Simulation summary

[B3LYP-D4/C-PCM] second transition state in the aqueous cleavage of the Si-Si bond of Si(NH2)3-SiH3 (a cluster model of silicon-rich nitride) by water, 3 further explicit waters, in pure water, associative path; at this point: Si-Si breaks: Si–Si distance to the leaving group = 3.332 Å, abs(ν_imag) = 145 cm⁻¹
[r2SCAN+rVV10] diffusion of the interstitial O along the coincidence interface of NiAl(110) with two sheets of graphene, matched at 9:20 surface cells, rotated by 30°, graphene strained by 0.8% and -1.2% (remark: the same calculation in r2SCAN missed its lab check; an idealized interface): energy change on moving the defect from bulk NiAl to the boundary (negative if energetically favourable) = -2.63 eV
[r2SCAN on r2SCAN+rVV10 geometries] TiSi2O6 in the amorphous state, one N2 molecule, at one cell's bottleneck, in a ring of 2 Ti, 4 Si and 6 O atoms, centred 1.89 Å from the nearest atom of the undisturbed glass, closest contact N to O 2.52 Å (remark: not checked against measurements; a learned potential made the glass): permeation barrier (highest point on the lowest-barrier path through the glass, relative to the free gas) = 1.33 eV, diffusion barrier (highest point on the lowest-barrier path through the glass, relative to the lowest-energy site) = 1.37 eV
[DFT-PBEsol] pristine α-Al2O3(0001), band of the Al-F stretch of F bonded to Al (one mode per cell) at the reacting site after the step MoF6 → MoF5* + F*, 1.4 nm² cell (remark: not checked against measurements; the product may have lower forms): surface-normal component of the infrared intensity per cell = 83 km/mol
[LAK on r2SCAN geometries] amorphous Ga-Zn-O with Ga:Zn = 2:1, Ga atom (bonded to 5 O; 3.61 Å from the defect) at an O vacancy (charge 0; the missing O was bonded to 3 Ga; nearest metals Ga at 1.4 Å, Ga at 1.5 Å, Ga at 2.8 Å, Ga at 3.4 Å and Ga at 3.6 Å) (remark: such values missed their lab check; a learned potential made the glass; includes a lasting rearrangement of the glass): quadrupole interaction constant C_Q of the ⁷¹Ga nucleus = -15.5 MHz
[r2SCAN+rVV10] Sr-doped polar orthorhombic HfO2 (Pca2₁) with Sr on 6.25% of cation sites and charge-compensating vacancies on 3.12% of O sites, (111) film at -2% biaxial strain, one quasi-random Hf30Sr2O62 cell, lowest unconstrained path found for polarization reversal in 32 formula units (remark: not checked against measurements; the path passes a structure below both polar states): polarisation switching barrier = 23.7 meV per formula unit
[B3LYP-D4/C-PCM with 12 explicit outer waters] [HgBr(H2O)5]⁺ in aqueous solution, octahedral, singlet: ⟨d(Hg–Br)⟩ = 2.552 Å, ⟨r(Hg–OH2)⟩ = 2.548 Å, no. of H-bonds donated to outer H₂O = 10, no. of H-bonds accepted from outer H₂O = 6
[DFT (LDA)] Gd-doped polar orthorhombic Hf0.75Zr0.25O2 (Pca2₁) with Gd on 6.25% of cation sites and charge-compensating vacancies on 1.56% of O sites, stress-free, one quasi-random Hf23Zr7Gd2O63 cell (remark: not checked against measurements): orientationally averaged ε∞ = 5.18
[r2SCAN+rVV10] F/NH-terminated β-Si3N4(0001) (6.0 F/nm², 6.0 NH/nm²), etch step (*N)2SiF2 + CH3F(g) → (*N)SiF3 + *N(CH3) (CH3F breaking the Si-N back bond; once the site has reacted with 1 HF; the site also has a dative bond to *NH2), 1.50 nm² cell: change in the slab's outward dipole per simulation cell on going from the unreacted surface to the saddle point = 0.49 e Å, change Δp in the outward component of the cell's electric dipole moment from the starting surface to the final state with products adsorbed = 0.10 e Å
[hybrid DFT (HSE06)] ordered Hf0.5Zr0.5O2 in Pc, La(Hf)–Ti(Hf), an ordered alloy, in its lowest form at each charge (remark: the pair may not be bound; the supercell may bias an open shell's anisotropy; not checked against measurements): lowest principal elastic dipole moment at charge -2 and EF = Ev (positive sign: defect expands the lattice) = 12.8 eV, intermediate principal value of the elastic dipole tensor (positive = expansive) for charge state -2, Fermi level at the VBM = 19.5 eV, largest elastic dipole eigenvalue at charge -2, Fermi energy at the valence-band maximum (positive if the lattice expands) = 26.7 eV
[DD-PBE0 on HSE06 geometries] A-type La2O3, Al(La)–O(i), charge +1, spin 1/2, about C1 symmetry, nucleus: Al with 4 O at 1.80 to 1.84 Å, part of the defect, 2.33 Å from the atom with the most spin: ²⁷Al quadrupolar coupling constant = 8.71 MHz, Voronoi spin population of the atom = -0.005 electrons
[RPBE on r2SCAN geometries] Ni2Si in Pnma, Mo(Si) center, rich limits set by the pure elements or spontaneous vacancies, ignoring other compounds (remark: not checked against measurements): heat of solution of bulk molybdenum at the Ni-rich limit = 1.15 eV, heat of solution of bulk molybdenum at the Si-rich limit = 2.69 eV
[LAK on r2SCAN geometries] amorphous In-Ga-O with In:Ga = 2:1, O atom (bonded to 3 In; 3.86 Å from the defect) at an O vacancy holding one H (charge -1; as H on metal; the missing O was bonded to 4 In; nearest metals In at 2.0 Å, In at 2.2 Å, In at 2.4 Å, In at 2.6 Å and Ga at 3.4 Å) (remark: such values missed their lab check; a learned potential made the glass; it may ionize in a larger cell; metals trap two of the electrons, and in HSE06 such forms are almost never as stable as charge +1; includes a lasting rearrangement of the glass): nuclear quadrupole coupling constant C_Q of ¹⁷O = 3.85 MHz
[r2SCAN ΔSCF] rock-salt MgO, Na(Mg) center, charge -1, atom: Mg with 6 O at 2.00 to 2.11 Å, 4.2 Å from the defect (remark: such values missed their lab check, which had only other elements; the frozen core may make Mg's shifts 10 to 20% too large): ΔEB(Mg 2p) relative to the perfect crystal = -0.54 eV, initial-state component of the magnesium 2p XPS chemical shift, referenced to the defect-free host = -0.53 eV, final-state term of the Mg 2p CLS (referenced to the defect-free bulk) = -0.01 eV
[r2SCAN+rVV10] O/InP(110) with 4.1 O atoms nm⁻² adsorbed on the originally clean surface, removal of one surface atom as PO(g), 1.47 nm² cell (remark: not checked against measurements; a rebuilt layer, which a real surface needn't reach; an upper bound): energy of removal at the most favourable site found, using surface ligands where any are needed = 5.22 eV
[r2SCAN on r2SCAN+rVV10 geometries] c-CeO2(100) (fluorite, Fm-3m, free-standing slab, 6 cation layers), with 1 × (O replaced by NH) on each face per 29 Å² cell (remark: not checked against measurements): surface energy per unit area (mean of both faces, relative to the crystal and free NH3 and H2O at 0 K) = 2.35 J/m^2, energy relative to the bulk cubic (fluorite, Fm-3m) phase and free NH3 and H2O at 0 K = 718.6 meV per cation, surface functionalization energy per O replaced by NH (from the bare film, reactant NH3, byproduct H2O, negative if downhill) = 1.235 eV
[r2SCAN on HSE06 geometries] wurtzite AlN in P63mc, Mg on Al's site next to Sc on Al's site, charge 0, spin 1/2, about Cs symmetry, nucleus: Sc with 4 N at 2.04 to 2.05 Å, part of the defect, 4.98 Å from the atom with the most spin: Voronoi spin population of the atom = 0.009 electrons
[optB88-vdW//rev-vdW-DF2] the reaction Ir(hfac)(CO)2* → Ir(CF3C(O)CC(CF3)O)(CO)2* + H* on Ir(211) precovered with 7.7 CO per nm², 1.82 nm² cell, hfac: hexafluoroacetylacetonate (remark: the same calculation in rev-vdW-DF2 missed its lab check on clean surfaces' barriers; it may split as it lands): Ea from the adsorbed reactant = 1.63 eV
[r2SCAN ΔSCF] amorphous In-Zn-O with In:Zn = 2:1, O atom (neighbours Zn at 2.05 Å (which has 5 O), In at 2.13 Å (6 O), In at 2.15 Å (6 O), In at 2.17 Å (6 O)), defect-free, quenched sample 3 (remark: not checked against measurements; a learned potential made the glass): ΔEB(O 1s) with respect to the pristine-film O average = -0.03 eV
[DFT (r2SCAN)] amorphous In-Zn-O with In:Zn = 5:1, Zn atom (bonded to 4 O at 1.92 to 2.02 Å), defect-free, quenched sample 7 (remark: such values missed their lab check; a learned potential made the glass): ⁶⁷Zn quadrupole coupling C_Q (eQV_zz/h) = -14.9 MHz, ηQ = 0.79
[hybrid DFT (HSE06)] zinc-blende SiC, diffusion of silicon-site antimony via silicon vacancies, path: the lowest for long-range travel, charge +1 (remark: not checked against measurements): ΔP_min, lowest principal value of the transition-state elastic dipole tensor less the orientational average of the ground-state one (P > 0 for expansion) = 6.0 eV, middle eigenvalue of ΔP = P_saddle − ⟨P_ground state⟩, with ⟨ ⟩ the average over orientations (positive for lattice expansion) = 12.4 eV, ΔP_max, largest principal elastic dipole of the transition state after subtracting the orientation-averaged ground-state dipole (positive for dilatation of the crystal) = 32.5 eV
[r2SCAN-D4//ωB97X-D3(BJ)] exchange reaction In(CH3)Cl2(g) + Al(CH3)3(g) → In(CH3)2Cl(g) + Al(CH3)2Cl(g) (remark: not checked against measurements): ΔH of reaction at 298 K = -43.6 kJ mol⁻¹
[LAK on r2SCAN geometries] amorphous Ga-Zn oxide (Ga:Zn = 5:1), O atom (bonded to 3 Ga; 3.85 Å from the defect) at an O vacancy (charge +2; the missing O was bonded to 3 Ga; nearest metals Ga at 1.8 Å, Ga at 2.4 Å, Ga at 2.6 Å, Ga at 2.9 Å and Ga at 3.3 Å) (remark: such values missed their lab check; a learned potential made the glass; includes a lasting rearrangement of the glass): nuclear quadrupole coupling constant C_Q of ¹⁷O = 5.62 MHz
[LC-ωPBE-D3(BJ)/SMD//B3LYP-D4] Ge–Ge bond scission in Ge(OH)3-GeH3 (Ge cluster model) by aqueous OH⁻ in the presence of N(CH3)4⁺, 3 further explicit waters, etchant at 1 mol/L, its parts already together, associative path (remark: this method missed its lab check; the change with temperature is unreliable; ωB97M-V's barriers for Ge and SiGe are far above those from measured etch rates): per-bond log10 TST rate (rate in s⁻¹) for 1 M preassociated etchant at T = 80 °C = -0.4
[rev-vdW-DF2] H2O2* dissociation to 2 OH* on the Mo(110) surface covered with 1.8 CH2CHCHCH2 per nm², 1.12 nm² cell (remark: this method missed its lab check on clean surfaces' barriers; the layer has a lower arrangement that the search missed; a lower path, on which other bonds change too, may exist; no saddle, as the path falls straight to the products; a reactant or product has no intact minimum): height of the proposed path's energy maximum above the individually adsorbed products = 5.24 eV, barrier along the proposed path, relative to the gas-phase reactant = -0.84 eV
[r2SCAN+rVV10] head-to-tail 90° (011) domain wall in Pca2_1 HfO2 containing the Al_Hf–V_O defect complex, a twin that exchanges b and c, by the operation (a,c,b), charge +1, defect at (0.5, 0, 0.5) and (0.25, -0.25, 0.75) of the non-polar parent's cell, 3-fold O site, one defect per 74 Å² of wall: minimum Al bond length at the lowest-energy domain-wall site = 1.84 Å, Bader atomic charge of Al in the minimum-energy configuration at the domain wall = 2.59 e, distance from Al to its nearest bonded neighbor in the preferred domain = 1.83 Å, Bader charge of Al in its preferred domain = 2.59 e
[DFT (r2SCAN)] Ta atom dissolved interstitially in amorphous Al2O3, charge +3, mean over cells' lowest sites (remark: a learned potential made the glass): net atomic charge of Ta from Bader analysis = 2.09 e, total magnetic moment = 1 μ_B
[HSE06 ΔSCF on r2SCAN+rVV10 geometries] bare Cu2O (111) substrate, C atom (bonded to 3 H and C) of intact adsorbed acetic acid, coverage 0.81 per nm² (remark: its lab check passed, but had no case like this; another termination may be more stable; the surface is metastable, as it has a lower form; includes a rearrangement of the slab; less sure, as electrons probably drifted into a level that the hole pulls down): binding energy Eb of the carbon 1s level with respect to the vacuum level of the surface without adsorbates (calibrated to one measured line) = 291.28 eV
[harmonic transition-state theory on r2SCAN+rVV10//rev-vdW-DF2] bond-breaking step that turns adsorbed CH3CH2CH2C into adsorbed CH3CH2CHC plus hydrogen adatom on Co/Si-terminated CoSi2(110) (remark: the same calculation in rev-vdW-DF2 missed its lab check on barriers): log10 kf(200 °C) in s⁻¹ = 4.6, log10 kf(300 °C) in s⁻¹ = 6.0, log10 kf(400 °C) in s⁻¹ = 7.0, lg(k_rev/s⁻¹) at 300 °C, site-normalised, unit coverages = 9.4
[rev-vdW-DF2] reaction Ti(CH3NCH2)(N(CH3)2)* → Ti(N(CH3)2)* + CH3NCH2* on Al-terminated Al3Ti(110) precovered with 8.6 C per nm², 1.4 nm² cell (remark: this method missed its lab check on clean surfaces' barriers; the layer has a lower arrangement that the search missed; the barrier may be too high, as the path starts above the reactants' lowest state; the surface itself rearranges; may include a further rebuilding of the surface): ETS(covered) − ETS(clean), both relative to the gas phase = -1.29 eV
[HSE06+D3(BJ)//r2SCAN+rVV10] Mn single adatom on wurtzite-structure ZnO (10-10), no adsorbates (remark: the same calculation in r2SCAN+rVV10 missed its lab check on metal adatoms; the adatom is metastable, as it's lower once it enters or rearranges the surface): adsorption energy referenced to the isolated gas-phase atom (negative if bound) = -1.963 eV
[HSE06 ΔSCF on r2SCAN geometries] amorphous In-Ga-Zn oxide (In:Ga:Zn = 1:4:1), Ga atom (neighbours O at 1.95, 1.97, 2.02, 2.04 and 2.10 Å; H at 1.66 Å; nearest metal Zn at 2.74 Å; 1.66 Å from the defect) at interstitial H (charge -1; as H on metal; nearest metals Ga at 1.7 Å, Zn at 1.8 Å, Ga at 2.8 Å, Ga at 3.0 Å and Ga at 3.1 Å) (remark: not checked against measurements; a learned potential made the glass; usually not the lowest form at this charge; without the cell's charged background, about 0.2 eV higher per unit of positive charge): ΔEB(Ga 2p) with respect to the pristine-film Ga average = -0.61 eV